Calculated properties

Compound & Symmetry & System & Method & Remark & Result \\
\hline
stack of MoS2, WS2 and WS2 (bottom to top) in AbA BcB AbA stacking & - & stacking written from the bottom layer up, anion sites capitalized, lattice mismatch fully accommodated by strain & rev-vdW-DF2 & not checked against measurements & in-plane lattice parameter a 3.168 Å; interlayer binding energy per interface 22.43 meV Å⁻²; potential step (top vacuum minus bottom vacuum) 35.6 mV; vertical 2D polarization (up is positive) 0.315 pC/m \\
monoclinic HfO2 & P21/c & Mn on Hf's site, net spin 4 μB at charge +1 and 3 μB at charge 0 & DD-r2SCAN & the spin is unsure; such values missed their lab check & vertical luminescence energy for conduction-band electron capture, initial defect charge +1 4.29 eV \\
gaseous Ta(OEt)3⁺ & - & doublet, cation of: triethoxotantalum & ωB97X-D3(BJ) & - & Hirshfeld charge q(Ta) 0.93 e; Hirshfeld charge on each ethoxo ligand 0.02 e; net Hirshfeld spin population at the Ta site 0.98; Hirshfeld spin population on each ethoxo ligand 0.01 \\
gaseous IrCp(C4H6) & - & name: (butadiene)(cyclopentadienyl)iridium & ωB97X-D3(BJ) & - & Hirshfeld charge q(Ir) 0.15 e; Hirshfeld partial charge on the cyclopentadienyl (Cp) ligand 0.00 e; Hirshfeld charge on the butadiene ligand -0.15 e \\
amorphous In-Ga-Zn-O (In:Ga:Zn = 1:3:2) & - & Ga atom (bonded to 4 O; 2.98 Å from the defect) at an O vacancy holding two H (charge +2; as one H on metal and a hydroxyl; the missing O was bonded to 2 Ga and 1 Zn; nearest metals Ga at 1.9 Å, Ga at 2.0 Å, Zn at 2.9 Å, Ga at 3.3 Å and Ga at 3.3 Å) & HSE06 on r2SCAN geometries & such values missed their lab check; a learned potential made the glass & gallium-71 quadrupolar coupling C_Q -14.3 MHz \\
the Σ33 (441)[1-10] symmetric tilt grain boundary in fcc Al & - & - & LAK + Landauer transport & the same calculation in r2SCAN missed its lab check & resistance-area product 0.343 fΩ m²; mean electron reflection probability 31.5 %; G/A (Landauer) 0.9186 ×10¹⁵ S/m² \\
an adatom of Cr on free-standing monolayer 2H-WS2 & - & - & hybrid DFT (HSE06) & such sites, shapes and spins missed their lab check & N_↑ − N_↓ (q = +1) 5 Bohr magnetons; shortest Cr–S interatomic distance at charge +1 2.48 Å; elevation of the chromium atom above the sheet's outer plane of atoms with charge +1 1.63 Å; Bader net charge on chromium in charge state +1 0.89 e; N_↑ − N_↓ (q = 0) 6 Bohr magnetons; shortest Cr–S interatomic distance at charge 0 2.59 Å \\
tetragonal BaTiO$_{3}$, 180° DW, (100) wall plane, V_O at the wall & - & biaxially clamped to SrTiO$_{3}$ along a and b, defect charge state +2, located at (0.5, 0, 0.5) of the paraelectric parent cell, periodic wall area 65 Å² per defect, wall moved without bending & HSE06 on r2SCAN+rVV10 geometries & not checked against measurements; may not be converged with the cell's length & ΔE‡ for motion of the undefected domain wall, same area of wall 0.413 eV \\
amorphous ternary oxide containing indium and gallium in a mole ratio of 3 to 1 & - & O atom (bonded to 2 In and 1 Ga; 3.51 Å from the defect) at an O vacancy holding one H (charge -1; as H on metal; the missing O was bonded to 2 In and 1 Ga; nearest metals In at 2.0 Å, In at 2.0 Å, In at 3.4 Å, In at 3.4 Å and In at 3.5 Å) & HSE06 on r2SCAN geometries & such values missed their lab check; a learned potential made the glass; metals trap two of the electrons, and in HSE06 such forms are almost never as stable as charge +1 & ¹⁷O quadrupolar coupling constant C_Q 5.33 MHz \\
ZrSiO4 & I41/amd & As on Si's site, with the pure elements as reservoirs & r2SCAN with HSE06 band edges & not checked against measurements & energy of defect formation with the Fermi level at the gap centre 5.77 eV; favoured charge state with the Fermi energy at the middle of the band gap 1 e \\
amorphous In-Ga-Zn-O (In:Ga:Zn = 2:1:1) & - & In atom (bonded to 5 O at 2.07 to 2.30 Å), undefected host, quenched structure no. 3 & DFT (r2SCAN) & such values missed their lab check, which had only other elements; a learned potential made the glass & ¹¹⁵In quadrupolar coupling constant C_Q -199 MHz; EFG tensor asymmetry 0.16 \\
electron-impact ion-pair formation from gas-phase WFCl$_{2}$ giving WCl$_{2}$⁺ and F⁻ & - & - & r2SCAN-D4//ωB97X-D3(BJ) & not checked against measurements & thermodynamic threshold energy at 0 K 10.44 eV \\
amorphous In-Ga oxide (In:Ga = 1:1) & - & O atom (bonded to 2 Ga at 1.80 to 1.83 Å), defect-free, quenched sample 4 & r2SCAN with semicore states & such values missed their lab check; a learned potential made the glass & ¹⁷O quadrupolar coupling constant C_Q -5.55 MHz \\
silicon nitride wet-etch step in which two HF molecules cleave the Si-N bond of the model cluster Si(OH)$_{3}$-N(SiH$_{3}$)$_{2}$ in water & - & associative mechanism, 3 additional explicit waters, preformed etchant complex at 1 mol/L & ωB97M-V/SMD//B3LYP-D4 & this method missed its lab check; in ωB97M-V/SMD it lies below a neighboring minimum, so is no barrier from that side & Gibbs free energy of the second transition state (H transfer) relative to the separated reactants at 25 °C 32.9 kJ mol⁻¹ \\
monoclinic ZrO$_{2}$ & P2$_{1}$/c & palladium in an interstitial position & G₀W₀@r2SCAN + r2SCAN relaxation energies & a lower state may be missing; less sure for a partly filled d or f shell; the host's gap may be too narrow; not converged with the cell's size; not checked against measurements & (2+/0) defect level above the top of the valence band 2.98 eV \\
amorphous ternary oxide containing gallium and zinc in a mole ratio of 5 to 1 & - & O atom (neighbours Ga at 1.80 Å (which has 3 O), Ga at 1.82 Å (4 O), Zn at 2.08 Å (5 O); 3.03 Å from the defect) at an O vacancy (charge +1; the missing O was bonded to 2 Ga and 1 Zn; nearest metals Ga at 1.9 Å, Ga at 1.9 Å, Zn at 2.6 Å, Ga at 3.1 Å and Ga at 3.3 Å) & HSE06 on r2SCAN geometries & a learned potential made the glass; this form is never the stable one in HSE06 & atomic s spin population ρ$_{s}$ in the PAW sphere 0.002 electrons; p-electron spin moment of the atom within its PAW sphere 0.060 electrons \\
a regular O atom near the interface of amorphous SiO2 on amorphous InGaZnO4 & - & 4.2 Å into the amorphous InGaZnO4 from interface 1, total charge +1, reaction: O-H → H on another O, sought towards the channel's middle & HSE06 + transition-state theory with a kT/h prefactor & one path at one site in one model; the reactants have a lower arrangement; not checked against measurements & order of magnitude, log10(k/s⁻¹), of the forward rate with zero-point vibrational energy correction at 125 °C 10.2; order of magnitude, log10(k/s⁻¹), of the forward rate with zero-point vibrational energy correction at 400 °C 11.5 \\
amorphous Ta2O5 with 4.7 OH per nm² & - & tetrakis(dimethylamido)hafnium adsorbed on a full inhibitor layer of acetic acid (bound by AcOH + OH* → C2H3O2* + H2O; 3.9 per nm²), 1.27 nm² cell, gas at 10 Pa & transition-state theory on r2SCAN+rVV10 & not checked against measurements; one patch of a glass that a learned potential made; the slab has a lower form; with estimated vibrations & log10(θ) at adsorption-desorption equilibrium for the intact molecule, 250 °C, reactions ignored -10.8 \\
(100) surface of Si$_{0.5}$Ge$_{0.5}$ with each dimer capped by OH at silicon and H at germanium, the groups alternating sides along the row & - & C atom (in CO2; bonded to 2 O, and to Ge of the surface) of reacted CO2 (inserted into a surface Ge-Si bond), adsorbed at an areal density of 0.82/nm² & PBEsol ΔSCF on r2SCAN+rVV10 geometries & one random arrangement of the alloy; other products may be lower; less sure, as electrons probably drifted into a level that the hole pulls down & carbon 1s ionisation energy referred to the adsorbate-free surface's vacuum level after calibration against a single measured line 291.88 eV \\
gas-phase reaction PtO2 → Pt + O2 & - & - & CCSD(T)//PBE0-D3(BJ) & not checked against measurements; spin-orbit coupling is treated only roughly; a ground state's spin is unsure; the program warned about an electronic state & reaction enthalpy Δ$_{r}$H at T = 298 K 368.3 kJ mol⁻¹ \\
two-atom system of uncharged Ne and Sn in free space & - & lowest electronic state identified & scalar-relativistic r2SCAN & - & E(next) − E(lowest) for the electron configurations found at R = 2.8 Å 0.29 eV \\
bare Cu(100) & - & ordered monolayer of the phosphonic acid C4H11O3P (R-PO(OH)2 → RPO3H* + ½ H2, R = butyl) & rev-vdW-DF2 & not checked against measurements; a small difference, which magnifies errors & differential reaction energy per molecule from 3.94 to 4.51 molecules/nm² (negative = favorable) -2.6 eV \\
amorphous ternary oxide containing indium and zinc in a mole ratio of 1 to 2 & - & Zn atom (neighbours O at 1.89, 1.92 and 1.92 Å; nearest metal Zn at 3.06 Å; 2.65 Å from the defect) at an O vacancy (charge +2; the missing O was bonded to 1 In and 3 Zn; nearest metals In at 2.3 Å, Zn at 2.4 Å, Zn at 2.5 Å, Zn at 2.7 Å and Zn at 3.3 Å) & HSE06 on r2SCAN geometries & such values missed their lab check; a learned potential made the glass & ⁶⁷Zn quadrupole coupling constant (C_Q) 55.7 MHz; EFG tensor asymmetry 0.05 \\
amorphous Si4O5N2 & - & reaction Si-O + HF → Si-F + H-O of one molecule with one Si-O bond, at one 1.65 Å bond picked for a low product, with the attacked Si bonded to 2 O and 2 N, and the leaving O to 2 Si at an angle of 91° to the bond & r2SCAN+rVV10 & a learned potential made the glass & ZPE correction to the energy of the reactant complex (relative to the isolated molecule and pristine glass) 0.08 eV \\
wurtzite ZnS with Ca on 16.7% of the cation sites & - & stress-free, one quasi-random Zn40Ca8S48 cell, single domain & hybrid DFT (HSE06) & not checked against measurements; functionals disagree widely & e33 piezoelectric coefficient 0.61 C m⁻² \\
one Co atom on free-standing monolayer 1T-PtSe2 with one Se vacancy in the upper face & - & where it lands from above & r2SCAN+rVV10 & this method missed its lab check & z (mid-plane of the sheet = 0) 1.15 Å \\
the reaction CH2C(C)CH2* → CH2CCH2* + C* on Al-terminated θ-CuAl2(001) & - & - & harmonic transition-state theory on RPBE//rev-vdW-DF2 & the saddle has no imaginary mode on a rigid slab; a much lower path may exist & 300 °C reverse rate constant per site at unit coverages, log10(k/s⁻¹) 0.2 \\
amorphous In-Ga-Zn-O (In:Ga:Zn = 1:2:1) & - & O atom (bonded to 2 In, 1 Ga and 1 Zn; 2.84 Å from the defect) at an O vacancy holding one H (charge +1; as H on metal; the missing O was bonded to 3 Ga; nearest metals Ga at 1.7 Å, Ga at 2.7 Å, Zn at 3.2 Å, Ga at 3.3 Å and Zn at 3.5 Å) & DFT (r2SCAN) & such values missed their lab check; a learned potential made the glass; the sign means little, as η is near 1 & ¹⁷O quadrupolar coupling constant C_Q 2.58 MHz; EFG tensor asymmetry 0.91 \\
ZrCl$_{4}$ on unpassivated amorphous InGaZnO$_{4}$ & - & adsorbed as the whole molecule, 0.86 per square nanometre & r2SCAN+rVV10 & one small patch, and a learned potential made the glass & adsorbate net charge from Bader analysis 0.01 e; adsorption-induced vacuum level shift 0.37 eV \\
(CH$_{3}$)$_{3}$CNH$_{2}$ adspecies on the Si termination of Mo$_{3}$Si(110) & - & - & r2SCAN+rVV10//rev-vdW-DF2 & the same calculation in rev-vdW-DF2 missed its lab check & E$_{ad}$ (negative = bound) -1.32 eV; energy of formation from CH$_{4}$(g), NH$_{3}$(g) and H$_{2}$(g) 1.61 eV \\
TeO$_{2}$F → TeO$_{2}$ + F (gas phase) & - & - & ωB97M-V//ωB97X-D3(BJ) & not checked against measurements & D_0 2.58 eV \\
unsupported (001) nanosheet comprising 6 cationic layers of orthorhombic Pca21-HfO$_{2}$ & - & polar axis c, 1×2 cell, with 2 × (OH⁻ added on the positive face and H⁺ added on the negative face), doped with 1 La for Hf and 1 F for O per 52 Å² cell, dopants in the outermost cation layer at the polarization's positive face & PBEsol on r2SCAN+rVV10 geometries & not checked against measurements & solution energy (taking up hexagonal La2O3 and HF and giving off monoclinic HfO2 and H2O) -2.194 eV per La \\